First-principles data

MgF2, (110) film, about 10 Å thick by HISS -> ionization energy 11.29 eV
(110)-oriented Nb5In surface (space group P4/mmm), t_film = 9.6 Å by DFT (PBEsol) -> surface energy 2.11 J/m²
Si6CSn3Ge2 (space group C2) by DFT (LDA) (remark: doubtful: it includes the strain energy of another functional's geometry) -> formation energy 0.25 eV per atom
Cu2SiS3 (space group Fdd2), (010) surface, 16.5 Å film by SG4 (remark: doubtful: the result may owe much to the strain of another method's geometry) -> electron affinity 4.04 eV
famatinite-type Cu3SbSe4, bismuth incorporated on the antimony sublattice (Bi_Sb), 1 out of 4 by DFT (r2SCAN) -> substitution energy 0.05 eV
Zr6RuInSi (space group P-6) by DFT (r2SCAN) -> density 6.997 g/cm³, mean distance to the nearest neighbour 2.757 Å, lattice constant a 7.861 Å, lattice constant c 3.509 Å, mean distance from Si to its 9 nearest neighbours 2.856 Å, mean distance from In to its 9 nearest neighbours 3.086 Å
(110)-oriented Mn3FeNi2 surface (space group P4/mmm), t_film = 8.1 Å by DFT (PBEsol) (remark: doubtful) -> surface energy 2.21 J/m²
Cs2HgSnTe4 (space group I-42m), (100) surface, 13.5 Å film by SG4 -> ionization energy 4.95 eV
(110)-oriented Ti2CoZn surface (space group P4/mmm), t_film = 8.5 Å by PBEsol+DMFT -> theoretical band gap 0.00 eV
ZnCo3Te4O12 (space group P-1) by PBEsol+DMFT (remark: not the ground state) -> largest lasting moment of a d shell in the paramagnet 2.880 μB, largest instantaneous moment of a d shell 2.903 μB
Eu3Cu2Zn2P4 (space group P-3m1), antimony incorporated on the phosphorus sublattice (Sb_P) (4-fold site), 1 out of 12 by DFT (PBEsol) -> lattice constant a 4.030 Å, lattice constant c 14.86 Å, mean distance from the doped site to its 4 nearest neighbours 2.633 Å, change in volume per atom 2.245 %
Sr3Au2Sn (space group P4/mmm) by r2SCAN+SOC -> density of states within about 0.2 eV of the Fermi level 0.547 states/eV per atom
(010)-oriented GaAlBAs3 surface (space group Cm), t_film = 5.6 Å by WC -> electron affinity 4.87 eV
Fe2Pt2Ni5 (space group C2/m), (001) surface, 12.5 Å film by DFT (r2SCAN) -> density of states within about 0.2 eV of the Fermi level 0.852 states/eV per atom, spin polarisation near the Fermi level -66.07 %, largest spin moment on one atom 3.288 μB
Ag2ClBr (space group Fmm2), (100) surface, 11.2 Å film by AM05 -> theoretical smallest direct gap 1.930 eV
NiPt2Ag5 (space group Cmmm) by DFT (PBEsol) -> density of states within about 0.4 eV of the Fermi level 0.834 states/eV per atom, spin polarisation near the Fermi level -14.67 %, shear modulus (Hill average) 39.94 GPa, Young's modulus (Hill average) 110.7 GPa, highest zone-centre vibration of the computed cell 205.1 cm⁻¹, largest spin moment on one atom 0.214 μB
(100)-oriented BaMgPt2Al surface (space group I-4m2), t_film = 4.3 Å by DFT (r2SCAN) (remark: doubtful) -> density of states within about 0.2 eV of the Fermi level 0.547 states/eV per atom
MgIn2HfO6 (space group R3), neutral indium-site vacancy (V_In) (site 1 of 2), 40-atom supercell, elemental reference states by DFT (PBEsol) -> formation energy 8.11 eV
MgHfZrAg (space group P4mm), (110) surface, 6.7 Å film by DFT (r2SCAN) -> density of states within about 0.2 eV of the Fermi level 0.980 states/eV per atom
SrSbS2I (space group P21/m) by DFT (PBEsol) -> shortest distance between two atoms 2.424 Å
La2Ni4Sb2CN (space group C2/m) by MACE-MPA-0 (machine-learned potential) -> transverse speed of sound in a polycrystal 2.260 km/s, elastic Debye temperature 294.7 K
TaW3Se5Te3 (space group P3m1), As substituting for Se (site 1 of 5), 1 in 15 by rVV10 -> density of states within about 0.4 eV of the Fermi level 0.391 states/eV per atom
Sc5Ga2Sn (space group Fmmm), neutral antisite scandium on the gallium sublattice (Sc_Ga), 32-atom supercell, elemental reference states by r2SCAN+SOC -> formation energy 3.14 eV
selenium monosulfide (space group P1), arsenic incorporated on the selenium sublattice (As_Se) (site 1 of 3), 1 out of 12 by DFT (LDA) -> theoretical widest gap near the Fermi level 0.772 eV, theoretical gap between filled and empty levels 0.000 eV
Cs2CaZn2Se4 (space group C2/m) by PET-OMAD-S+D3(BJ) (machine-learned potential) -> volume 26.9 Å³ per atom
RuCo3Si8 (space group Fmmm) by HISS -> density of states within about 0.4 eV of the Fermi level 0.303 states/eV per atom
(001)-oriented Au8CuIn2 surface (space group Immm), t_film = 11.8 Å by hybrid DFT (HSE06) -> work function 4.46 eV
Ta2CrFe3 (space group R-3m), neutral antisite tantalum on the chromium sublattice (Ta_Cr), 24-atom supercell, elemental reference states by DFT (PBEsol) -> formation energy 0.61 eV
(010)-oriented Ba2Zn2PAsO surface (space group Cm), t_film = 8.1 Å by hybrid DFT (HSE06) -> ionization energy 4.08 eV
TaRhCoZn (space group F-43m), (110) surface, 6.4 Å film by optPBE-vdW -> density of states within about 0.2 eV of the Fermi level 0.707 states/eV per atom, largest spin moment on one atom 0.000 μB
(100)-oriented Ti6C2N surface (space group P42/mnm), t_film = 5.0 Å by HISS -> work function 2.94 eV
NbVW (space group Imma), neutral tungsten-site vacancy (v_W), 36-atom supercell, elemental reference states by DFT (r2SCAN) -> formation energy 3.77 eV